formula & space group & theory & result \\
\hline
PdCo₆AgIn₄ & Pmm2, No. 25 & GGA-PBEsol & total magnetic moment per atom 0.63 μ_B/atom \\
Ta₂TiC₃ & I4/mmm, No. 139 & GGA-PBEsol & lattice constant a 3.113 Å; cell length c 13.20 Å \\
InAuNiSn & P3m1 & GGA-PBEsol & N(E) within ~0.2 eV of EF 0.503 states/eV per atom; mean carrier speed at the Fermi energy 7.617 10⁵ m/s \\
PbGeCSi & P3m1, No. 156 & GGA-PBEsol & ΔHf 0.62 eV/atom \\